Computed values

crystal	symmetry	case	theory	remark	result
SrBiAs	Cmcm	As_Bi^0, 30-atom supercell	DFT-r2SCAN	doubtful: the cells may differ in a second way, such as a distortion that only some of them made, so their differences needn't come from the stated change	density of states N(E) averaged over approximately E_F ± 0.4 eV 0.337 states/eV per atom
Sc4BiS2	P21/m	Pb_Bi, site fraction 1/4	DFT (LDA)	-	density of states N(E) averaged over approximately E_F ± 0.4 eV 0.659 states/eV per atom
famatinite-type Cu3AsSe4	-	Cd_Cu (site 1 of 2), dopant: Cd, 6.67%	HSEsol	doubtful: the average over energy may be far from the value at the Fermi level itself, and can even change the other way	density of states N(E) averaged over approximately E_F ± 0.4 eV 0.149 states/eV per atom
ScHf3Te8	C2/m	N_i^0, 24-atom supercell	MS-PBEl	-	density of states N(E) averaged over approximately E_F ± 0.4 eV 0.360 states/eV per atom
Pd7AgSe2	I4/mmm	V_Pd^0 (11-fold site), 30-atom supercell	SG4	-	density of states N(E) averaged over approximately E_F ± 0.4 eV 0.675 states/eV per atom
HfWNbC3	P3m1	-	DFT-HSE06	-	density of states N(E) averaged over approximately E_F ± 0.4 eV 0.270 states/eV per atom
Ti2CoAl3	P63/mmc	-	DFT-HSE06	-	density of states N(E) averaged over approximately E_F ± 0.4 eV 0.339 states/eV per atom; spin polarization near the Fermi level -11.05 %; maximum site-projected spin moment 1.694 μ_B
NiCu5Al2	P4/mmm	Al_Cu^0 (next to 4 Al, 6 Cu and 2 Ni), 32-atom supercell	DFT-HSE06	-	density of states N(E) averaged over approximately E_F ± 0.4 eV 0.244 states/eV per atom
Ti5O	C2/c	N_i^0, 36-atom supercell	r2SCAN+D3(BJ)-ATM	-	density of states N(E) averaged over approximately E_F ± 0.4 eV 0.723 states/eV per atom
Sr2Rh2Ga3	C2/m	Co substituting for Rh, 1 in 8	HISS	doubtful: the cells may differ in a second way, such as a distortion that only some of them made, so their differences needn't come from the stated change	density of states N(E) averaged over approximately E_F ± 0.4 eV 0.311 states/eV per atom
VSe2	P-6m2	Bi_Se (site 1 of 4), site fraction 1/24	r2SCAN+D3(BJ)	-	density of states N(E) averaged over approximately E_F ± 0.4 eV 0.369 states/eV per atom; spin polarization near the Fermi level 25.91 %; cell spin magnetic moment 13.01 μ_B; maximum site-projected spin moment 1.272 μ_B
Hf2MoPtSi2	Pmn21	V substituting for Hf (9-fold site), 1 in 8	DFT-PBEsol	-	density of states N(E) averaged over approximately E_F ± 0.4 eV 0.555 states/eV per atom
YPt2Al3	P-3m1	Y_Pt^0, 54-atom supercell	r2SCAN+D3(BJ)	-	density of states N(E) averaged over approximately E_F ± 0.4 eV 0.346 states/eV per atom
Zr6C2NSe3	C2/m	Cl substituting for Se (site 1 of 2), 1 in 9	DFT-HSE06	-	density of states N(E) averaged over approximately E_F ± 0.4 eV 0.356 states/eV per atom
Nb2SC MAX phase	P63/mmc	-	DFT-r2SCAN	-	density of states N(E) averaged over approximately E_F ± 0.4 eV 0.425 states/eV per atom
Y8BiTe4Se3	R-3m	Te_Se^0, 32-atom supercell	DFT-PBEsol	-	density of states N(E) averaged over approximately E_F ± 0.4 eV 0.456 states/eV per atom
NbMo3Se4Te4	P3m1	-	MS0	-	density of states N(E) averaged over approximately E_F ± 0.4 eV 0.331 states/eV per atom
Ta2Se	P4/nmm	Pt substituting for Ta (13-fold site), 1 in 16	r2SCAN+D3(BJ)	-	density of states N(E) averaged over approximately E_F ± 0.4 eV 0.470 states/eV per atom
Ti5Pt3	P63/mcm	-	rVV10	-	density of states N(E) averaged over approximately E_F ± 0.4 eV 1.228 states/eV per atom
ScFeSi	P4/nmm	Os_Fe, site fraction 1/8	DFT-PBEsol	-	density of states N(E) averaged over approximately E_F ± 0.4 eV 0.861 states/eV per atom
Ba2CaTaO6	C2/m	-	DFT-HSE06	-	density of states N(E) averaged over approximately E_F ± 0.4 eV 0.659 states/eV per atom
ScZr2Rh4Zn	R-3m	Hg substituting for Zn, 1 in 4	N12	-	density of states N(E) averaged over approximately E_F ± 0.4 eV 0.592 states/eV per atom
USi3	Pm-3m	Y_U, site fraction 1/8	HISS	-	density of states N(E) averaged over approximately E_F ± 0.4 eV 0.392 states/eV per atom
cubic perovskite BaMoO3	Pm-3m	Ti substituting for Ba, 1 in 8	DFT (LDA)	doubtful: the cell's symmetry or starting geometry may have kept it from a lower structure	density of states N(E) averaged over approximately E_F ± 0.4 eV 0.444 states/eV per atom; spin polarization near the Fermi level 16.25 %; cell spin magnetic moment 1.999 μ_B; maximum site-projected spin moment 1.830 μ_B
Ge3Si8C	Cm	-	DFT-PBEsol	-	density of states N(E) averaged over approximately E_F ± 0.4 eV 0.089 states/eV per atom
A15 Mo3Sn	Pm-3n	Ir_Sn, site fraction 1/8	LDA (VWN)	-	density of states N(E) averaged over approximately E_F ± 0.4 eV 0.636 states/eV per atom
Hf4AlC2Se	P-6m2	neutral Se vacancy, 32-atom cell	MS-PBEl	-	density of states N(E) averaged over approximately E_F ± 0.4 eV 0.279 states/eV per atom
MgAg6Bi	P-6m2	Bi_Ag^0 (site 2 of 2), 24-atom supercell	HSEsol	-	density of states N(E) averaged over approximately E_F ± 0.4 eV 0.264 states/eV per atom
AgZnIn	P3m1	-	r2SCAN+SOC	-	density of states N(E) averaged over approximately E_F ± 0.4 eV 0.300 states/eV per atom
Zr4GaB	P4/mcc	-	OFR2	-	density of states N(E) averaged over approximately E_F ± 0.4 eV 1.076 states/eV per atom
SrRu2IrGa4	R-3m	V_Ga^0 (4-fold site), 32-atom supercell	HSEsol	-	density of states N(E) averaged over approximately E_F ± 0.4 eV 0.418 states/eV per atom
HfNi3Zn2	P-3m1	Cu substituting for Zn (next to 3 Hf, 8 Ni and 3 Zn), 1 in 12	AM05	-	density of states N(E) averaged over approximately E_F ± 0.4 eV 0.610 states/eV per atom